First-principles data

| crystal | method | remark | result |
|---|---|---|---|
| the gas-phase abstraction PtCl2(CO)2 + GeH3 → PtCl(CO)2 + GeH3Cl | PBE0-D3(BJ)//ωB97X-D3(BJ) | the same calculation in ωB97M-V missed its lab check on transition metals' reaction enthalpies; strong spin-orbit coupling is left out | ΔrH(298 K) -84.8 kJ mol⁻¹ |
| RuCl4 + HCl → RuHCl5 (gas phase, oxidative addition) | PW6B95-D3(BJ)//ωB97X-D3(BJ) | the same calculation in ωB97M-V missed its lab check on transition metals' reaction enthalpies; a ground state's spin is unsure; spin-contaminated; a species has a lower, rearranged form | ΔrH(298 K) 187.0 kJ mol⁻¹ |
| the gas-phase ligand exchange NiCl2 + SiH3N(CH3)2 → Ni(N(CH3)2)Cl + SiH3Cl | PW6B95-D3(BJ)//ωB97X-D3(BJ) | not checked against measurements | ΔrH(298 K) 12.7 kJ mol⁻¹ |
| protonolysis reaction Pt(NH2)3F3(g) + NH3(g) → Pt(NH2)4F2(g) + HF(g) | PW6B95-D3(BJ)//ωB97X-D3(BJ) | the same calculation in ωB97M-V missed its lab check on transition metals' reaction enthalpies; spin-contaminated | ΔrH(298 K) 7.4 kJ mol⁻¹ |
| the gas-phase ligand exchange WHCl5 + BH3 → WH2Cl4 + BH2Cl | PBE0-D3(BJ)//ωB97X-D3(BJ) | not checked against measurements | ΔrH(298 K) -66.5 kJ mol⁻¹ |
| the gas-phase protolysis Ti(N(CH3)2)4 + CH3CH(CH3)OH → Ti(CH3CH(CH3)O)(N(CH3)2)3 + HN(CH3)2 | r2SCAN-D4//ωB97X-D3(BJ) | the same calculation in ωB97M-V missed its lab check on transition metals' reaction enthalpies | ΔrH(298 K) -67.3 kJ mol⁻¹ |
| the gas-phase ligand exchange WBr5 + BCl3 → WBr4Cl + BBrCl2 | CCSD(T)//ωB97X-D3(BJ) | not checked against measurements; strong spin-orbit coupling is left out | ΔrH(298 K) 13.0 kJ mol⁻¹ |
| the gas-phase protolysis Si(CH3)3(OCH3) + CH3OH → Si(CH3)2(OCH3)2 + CH4 | ωB97M-V//ωB97X-D3(BJ) | - | ΔrH(298 K) -120.2 kJ mol⁻¹; Gibbs free energy change for the reaction at 100 °C and 1 bar -110.0 kJ mol⁻¹; Gibbs free energy change for the reaction at 200 °C and 1 bar -106.6 kJ mol⁻¹; Gibbs free energy change for the reaction at 300 °C and 1 bar -103.0 kJ mol⁻¹; Gibbs free energy change for the reaction at 400 °C and 1 bar -99.3 kJ mol⁻¹ |